According to DFT-r2SCAN, Zr3Ir4(14-50) [R-3] has an E_vac − EF of 4.27 eV.